trigonal CoTcCl₆ [#162], neutral vacant Cl site, pure-element reservoirs, 24-atom supercell
functional: DFT-HSE06
remark: doubtful: it includes the strain energy of another functional's geometry
ΔEf: 3.26 eV

trigonal Zr₆RuTe₂ [#157]
functional: DFT-PBEsol
average DOS within approximately ±0.4 eV of the Fermi level: 0.806 states/eV per atom

rhombohedral ordered Hg₀.₇₅Zn₀.₂₅Se₀.₅Te₀.₅ [#160], (11-20) facet, thickness t = 8.8 Å
functional: DFT-r2SCAN
calculated direct band gap: 1.123 eV

Hf2ZrO [Pnna], (110) surface, 9.4 Å film
functional: DFT-r2SCAN
surface energy per unit area: 2.20 J m⁻²

Ti2Co [Fd-3m], Mg substituting for Ti (6-fold site), 1 in 16
functional: DFT-r2SCAN
a-axis lattice constant: 11.18 Å
average of the 6 shortest interatomic distances from the doping site: 2.562 Å
per-atom volume change ΔV/V0: 0.370 %

orthorhombic VSe [#63], Mo substituting for vanadium, 1 of 16 replaced
functional: WC
remark: doubtful: it includes the strain energy of another functional's geometry
substitution energy: 1.84 eV

monoclinic Tl₂CuAsO₄ [#4], Si substituting for As, 1 of 4 replaced
functional: vdW-DF2
total spin magnetic moment of the cell: 1.002 μ_B
maximum spin magnetic moment on a single atom: 0.362 μ_B

tetragonal LaY₂Pd₉ [#123], Ni substituting for Pd (site 2 of 4), 1 of 18 replaced
functional: DFT-r2SCAN
substitution energy: 1.17 eV

tetragonal MoNi₆Zn [#123]
functional: DFT-PBEsol
average DOS within approximately ±0.4 eV of the Fermi level: 0.685 states/eV per atom

monoclinic TiSi₂ [#15], Nb substituting for Ti, 1 of 10 replaced
functional: DFT-PBEsol
substitution energy: 0.45 eV

hexagonal Sc₂Fe₃Al [#194], (10-10) facet, thickness t = 8.6 Å
functional: PET-OMat-S (machine-learned potential)
surface energy per unit area: 1.82 J m⁻²

orthorhombic K₂NaFeO₃ [#67]
functional: PBEsol+DMFT
largest paramagnetic-state d-shell local moment at long times: 4.632 μ_B
largest instantaneous d-shell moment m_inst: 4.667 μ_B

triclinic Ba₂CaAl₂As₄ [#2], Hg substituting for Al, 1 of 8 replaced
functional: DFT-r2SCAN
substitution energy: 1.40 eV

geikielite (MgTiO₃), Mo substituting for Ti, 1 of 8 replaced
functional: DFT-PBEsol
remark: doubtful: the result may have an error that comes from the set-up or the analysis
maximum spin magnetic moment on a single atom: 0.974 μ_B

orthorhombic Fe₇Co [#47], neutral vacant Fe site (site 4 of 5), in the cobalt-rich limit, using a cell of 32 atoms
functional: vdW-DF2
remark: doubtful: it includes the strain energy of another functional's geometry
ΔEf: 1.60 eV

hexagonal ordered Hf₀.₅Ti₀.₅N [#194], (11-20) facet, thickness t = 6.1 Å
functional: DFT-PBEsol
average DOS within approximately ±0.2 eV of the Fermi level: 0.421 states/eV per atom